Computed values

Q: What does DFT (r2SCAN) give for gallium on the lead site (site 1 of 6) in Pb6SSe3Te2 (#25) (1 out of 24) (remark: doubtful)?
A: The substitution energy is 0.85 eV.

Q: What does DFT (r2SCAN) give for Br substituting for Se (site 2 of 2) in ScInSe2 (R3m) (1 in 14)?
A: The substitution energy is -0.10 eV.

Task: estimate the DFT (PBEsol) result for bromine on the selenium site in Sc5Se4 (#87) (1 out of 12).
Answer: substitution energy 1.17 eV

Q: What does OFR2 give for iron on the ruthenium site in V5RuGe2 (#115) (1 out of 4) (remark: doubtful: it includes the strain energy of another functional's geometry)?
A: The substitution energy is 0.65 eV.

Task: estimate the hybrid DFT (HSE06) result for aluminum on the tin site in SnGe4 (#12) (1 out of 6) (remark: doubtful: it includes the strain energy of another functional's geometry).
Answer: substitution energy -0.43 eV

Task: estimate the DFT (r2SCAN) result for chlorine on the boron site in Cr2B (dichromium boride) (#140) (1 out of 8).
Answer: substitution energy 4.50 eV

Q: What does DFT (LDA) give for sodium on the hafnium site in HfTe5 (hafnium pentatelluride) (#63) (1 out of 6) (remark: doubtful: it includes the strain energy of another functional's geometry)?
A: The substitution energy is 2.71 eV.

Task: estimate the DFT (LDA) result for zirconium on the bismuth site (site 2 of 3) in Bi3SbTe6 (#11) (1 out of 12) (remark: doubtful: it includes the strain energy of another functional's geometry).
Answer: substitution energy -1.47 eV

Q: What does MS-B86bl give for bismuth on the tellurium site (3-fold site) in Cr4VTe8 (#164) (1 out of 16) (remark: doubtful: it includes the strain energy of another functional's geometry)?
A: The substitution energy is 1.40 eV.

Task: estimate the DFT (PBEsol) result for yttrium on the potassium site (site 1 of 2) in K3Ta2PbO9 (#164) (1 out of 6).
Answer: substitution energy -6.99 eV

Task: estimate the MACE-MPA-0 (machine-learned potential) result for lead on the aluminum site (site 1 of 2) in D022 titanium trialuminide (1 out of 27).
Answer: substitution energy 1.82 eV

Q: What does vdW-DF2 give for P substituting for Te (site 2 of 4) in HfTiSe2Te2 (P3m1) (1 in 12) (remark: doubtful: it includes the strain energy of another functional's geometry)?
A: The substitution energy is 0.71 eV.